With AM05, we obtain for Ni3AuSn2Sb (space group No. 8) a calculated E_g of 0.00 eV.